| formula | symmetry | functional | formation energy from the elements [eV/atom] |
|---|---|---|---|
| ordered Sc₂Si₁.₅Ge₀.₅O₇ | Pm | r2SCAN | -3.21 |